Simulation summary

formula, space group, case, functional, remark, result
KAuIn3Pb, #63, interstitial H atom (H_i), r2SCAN meta-GGA, -, binding energy Eb of one inserted H atom -0.44 eV; lattice volume expansion due to a single hydrogen interstitial 8.3 Å3; total magnetic moment of the cell with one extra H atom relative to the pristine cell 0.00 Bohr magnetons
Mo17FeSi36, P4/mmm, interstitial H, r2SCAN meta-GGA, -, binding energy Eb of one inserted H atom -1.19 eV; lattice volume expansion due to a single hydrogen interstitial 3.7 Å3; total magnetic moment of the cell with one extra H atom relative to the pristine cell 0.01 Bohr magnetons
Sc3Zr3Ni2, #38, interstitial H atom (H_i), r2SCAN meta-GGA, -, binding energy Eb of one inserted H atom 1.02 eV; lattice volume expansion due to a single hydrogen interstitial 1.6 Å3; total magnetic moment of the cell with one extra H atom relative to the pristine cell 0.80 Bohr magnetons
Pt3PbSn5, #44, interstitial H atom (H_i), DFT (PBEsol), -, binding energy Eb of one inserted H atom -0.69 eV; lattice volume expansion due to a single hydrogen interstitial 8.8 Å3; total magnetic moment of the cell with one extra H atom relative to the pristine cell 0.00 Bohr magnetons
Y6Ti21C26, Fm-3m, interstitial H, r2SCAN meta-GGA, -, binding energy Eb of one inserted H atom 1.41 eV; lattice volume expansion due to a single hydrogen interstitial 0.9 Å3; total magnetic moment of the cell with one extra H atom relative to the pristine cell -0.90 Bohr magnetons
MnBe2P2, #164, interstitial H atom (H_i), r2SCAN meta-GGA, -, binding energy Eb of one inserted H atom -1.42 eV; lattice volume expansion due to a single hydrogen interstitial 2.4 Å3; total magnetic moment of the cell with one extra H atom relative to the pristine cell 0.06 Bohr magnetons
Mo19FeSi40, #21, interstitial H atom (H_i), r2SCAN meta-GGA, -, binding energy Eb of one inserted H atom -1.45 eV; lattice volume expansion due to a single hydrogen interstitial 4.2 Å3; total magnetic moment of the cell with one extra H atom relative to the pristine cell 0.87 Bohr magnetons
ordered Zr0.2Ti0.8N, #87, interstitial H atom (H_i), DFT (PBEsol), -, binding energy Eb of one inserted H atom -1.98 eV; lattice volume expansion due to a single hydrogen interstitial 2.7 Å3; total magnetic moment of the cell with one extra H atom relative to the pristine cell 0.00 Bohr magnetons
Zn17Hf18N36, P3m1, interstitial H, r2SCAN meta-GGA, -, binding energy Eb of one inserted H atom 2.27 eV; lattice volume expansion due to a single hydrogen interstitial 0.4 Å3; total magnetic moment of the cell with one extra H atom relative to the pristine cell 0.00 Bohr magnetons
Ca6Nb21C26, #225, interstitial H atom (H_i), r2SCAN meta-GGA, -, binding energy Eb of one inserted H atom 1.67 eV; lattice volume expansion due to a single hydrogen interstitial 0.4 Å3; total magnetic moment of the cell with one extra H atom relative to the pristine cell -0.95 Bohr magnetons
Zr2ZnGa5, #139, interstitial H atom (H_i), r2SCAN meta-GGA, -, binding energy Eb of one inserted H atom -0.95 eV; lattice volume expansion due to a single hydrogen interstitial 5.2 Å3; total magnetic moment of the cell with one extra H atom relative to the pristine cell 0.00 Bohr magnetons
Zr4Cu4In3Ge, #215, interstitial H atom (H_i), r2SCAN meta-GGA, -, binding energy Eb of one inserted H atom -0.52 eV; lattice volume expansion due to a single hydrogen interstitial 1.6 Å3; total magnetic moment of the cell with one extra H atom relative to the pristine cell 0.00 Bohr magnetons
ReB3, P-3m1, interstitial H, r2SCAN meta-GGA, -, binding energy Eb of one inserted H atom -1.40 eV; lattice volume expansion due to a single hydrogen interstitial 3.0 Å3; total magnetic moment of the cell with one extra H atom relative to the pristine cell 0.00 Bohr magnetons
La12ScPd11AgSn11, #38, interstitial H atom (H_i), r2SCAN meta-GGA, -, binding energy Eb of one inserted H atom 1.05 eV; lattice volume expansion due to a single hydrogen interstitial 0.8 Å3; total magnetic moment of the cell with one extra H atom relative to the pristine cell -0.99 Bohr magnetons
rock-salt TaC, #225, interstitial H atom (H_i), r2SCAN meta-GGA, sensitive to the k-mesh, binding energy Eb of one inserted H atom -2.00 eV
RhSn4, #152, interstitial H atom (H_i), r2SCAN meta-GGA, -, binding energy Eb of one inserted H atom -0.61 eV; lattice volume expansion due to a single hydrogen interstitial 7.2 Å3; total magnetic moment of the cell with one extra H atom relative to the pristine cell 0.00 Bohr magnetons